A neutral Al_{Pt} center in SrPtCuAl5 (space group Imm2) (vs. pure elements, 32 atoms/cell) was studied in r2SCAN, where its energy of formation equals 3.12 eV.
Within PBEsol, a neutral Te_{S} center (next to 4 Cd) in Cd3ZnS3Te (space group P3m1) (vs. pure elements, 32 atoms/cell) is found to have an energy of formation of 0.85 eV.
A neutral Va_{Ti} center in anatase TiO2 (in the oxygen-rich limit, using a cell of 30 atoms) was studied in r2SCAN, where its energy of formation equals 6.53 eV.
Within HSE06, a neutral O_{i} center in KMgAuSe2 (space group P2/c) (vs. pure elements, 30 atoms/cell) (remark: doubtful: it includes the strain energy of another functional's geometry) is found to have an energy of formation of -0.86 eV.
Within r2SCAN, a neutral Va_{Zn} center (site 3 of 4) in Cd3Zn4O7 (space group R3m) (vs. pure elements, 42 atoms/cell) is found to have an energy of formation of 5.73 eV.
Within PBEsol, neutral vanadium on the niobium site (next to 4 Mo and 4 Nb) in Nb2VMo (space group F-43m) (vs. pure elements, 32 atoms/cell) is found to have an energy of formation of 0.02 eV.
Within PBEsol, a neutral Sc vacancy in Sc2NO (space group R-3m) (28-atom cell, from the pure elements) is found to have an energy of formation of 2.87 eV.
A neutral Va_{Ge} center in Ni3GeSi2 (space group P21/m) (vs. pure elements, 24 atoms/cell) was studied in HSE06 (remark: doubtful: it includes the strain energy of another functional's geometry), where its energy of formation equals 1.21 eV.
A neutral Sn vacancy (site 2 of 4) in Sn4Si4CGe7 (space group Pm) (32-atom cell, from the pure elements) was studied in PBEsol, where its energy of formation equals 1.98 eV.
Within HSE06, a neutral O_{i} center in Ta4V2C3 (space group P3m1) (vs. pure elements, 36 atoms/cell) (remark: doubtful: it includes the strain energy of another functional's geometry) is found to have an energy of formation of -1.99 eV.
Within PET-OMAD-S (machine-learned potential), a neutral Sn vacancy (site 1 of 3) in La2Ag3CuSn4 (space group P-4m2) (30-atom cell, from the pure elements) is found to have an energy of formation of 1.01 eV.
A neutral Va_{Au} center (site 3 of 3) in Ba2Au4Ga3Sn (space group P-4m2) (vs. pure elements, 30 atoms/cell) was studied in r2SCAN+SOC (remark: doubtful: it includes the strain energy of another functional's geometry), where its energy of formation equals 1.68 eV.
Within r2SCAN+D3(BJ)-ATM, a neutral La_{Ag} center (next to 6 Ag, 3 Ba, 4 Ca and 1 La) in BaCa2LaAg4 (space group R-3m) (vs. pure elements, 32 atoms/cell) is found to have an energy of formation of 1.60 eV.
Within MS0, a neutral P_{Ge} center in MgGeP2 (space group P-4m2) (vs. pure elements, 32 atoms/cell) is found to have an energy of formation of 1.28 eV.
A neutral Va_{Ca} center (next to 3 Ca, 1 In and 12 Rh) in Ca3Rh8In (space group Cm) (vs. pure elements, 36 atoms/cell) was studied in r2SCAN, where its energy of formation equals 2.96 eV.
A neutral Va_{Ni} center in SrNi2Si (space group Pmmn) (vs. pure elements, 32 atoms/cell) was studied in PET-OMat-S (machine-learned potential), where its energy of formation equals 1.04 eV.
Within HSE06, a neutral Ni-on-Ti antisite in HfTiMoNi (space group F-43m) (32-atom cell, from the pure elements) (remark: doubtful: it includes the strain energy of another functional's geometry) is found to have an energy of formation of 1.86 eV.
Within PET-OMat-S (machine-learned potential), a neutral Sn-on-Pd antisite in Pt6PdSn (space group P4/mmm) (32-atom cell, from the pure elements) is found to have an energy of formation of -1.39 eV.
Within r2SCAN, a neutral Va_{Se} center (site 2 of 2) in Pb4Se3Te (space group Cmmm) (vs. pure elements, 32 atoms/cell) is found to have an energy of formation of 2.67 eV.
A neutral Va_{F} center (site 2 of 3) in PdF5 (space group C2/c) (in the palladium-rich limit, using a cell of 36 atoms) was studied in r2SCAN+D3(BJ), where its energy of formation equals -0.07 eV.
A neutral Va_{O} center in LiSr2AgO4 (space group P4/mmm) (vs. pure elements, 32 atoms/cell) was studied in HSE06 (remark: doubtful: it includes the strain energy of another functional's geometry), where its energy of formation equals 1.72 eV.
Within MS-PBEl, a neutral Ga_{Se} center in In4GaTe3Se2 (space group C2/m) (vs. pure elements, 30 atoms/cell) (remark: doubtful: it includes the strain energy of another functional's geometry) is found to have an energy of formation of 0.49 eV.
A neutral Va_{Se} center (site 9 of 9) in Hf4TaSSe9 (space group P1) (vs. pure elements, 30 atoms/cell) was studied in optB88-vdW (remark: doubtful: it includes the strain energy of another functional's geometry), where its energy of formation equals 3.40 eV.
A neutral Va_{Ge} center (site 3 of 7) in SnGe (space group R3m) (in the germanium-rich limit, using a cell of 42 atoms) was studied in HSE06 (remark: doubtful: it includes the strain energy of another functional's geometry), where its energy of formation equals 2.12 eV.
Within HSE06, a neutral Va_{Ni} center (site 1 of 4) in Sc3Ni8Sn (space group Cm) (vs. pure elements, 36 atoms/cell) (remark: doubtful: it includes the strain energy of another functional's geometry) is found to have an energy of formation of 1.21 eV.
A neutral Si_{Fe} center (next to 2 Mn and 6 Si) in MnFeSi (space group P3m1) (vs. pure elements, 36 atoms/cell) was studied in PBEsol (remark: not the ground state), where its energy of formation equals 2.02 eV.
Within r2SCAN, a neutral Va_{As} center in YZnAsO (space group R-3m) (vs. pure elements, 32 atoms/cell) (remark: doubtful) is found to have an energy of formation of 2.81 eV.
A neutral S vacancy in InAlS2 (space group I4/mcm) (32-atom cell, from the pure elements) was studied in r2SCAN, where its energy of formation equals 3.57 eV.
A neutral Te vacancy (next to 1 Cd, 2 Mg and 1 Zn) in Mg2CdZnTe4 (space group Amm2) (48-atom cell, from the pure elements) was studied in PET-OMat-S (machine-learned potential), where its energy of formation equals 2.73 eV.
A neutral Zr_{Pt} center in ZrPtGa (space group P63/mmc) (vs. pure elements, 36 atoms/cell) was studied in PET-MAD-S 1.6 (machine-learned potential), where its energy of formation equals 2.32 eV.
A neutral Ge_{Si} center in La2Rh4Ge3Si (space group P-4m2) (vs. pure elements, 40 atoms/cell) was studied in rev-vdW-DF2 (remark: doubtful: it includes the strain energy of another functional's geometry), where its energy of formation equals 0.32 eV.
A neutral N vacancy in Ti4TaN4 (space group I4/m) (36-atom cell, from the pure elements) was studied in HSE06 (remark: doubtful: it includes the strain energy of another functional's geometry), where its energy of formation equals 3.46 eV.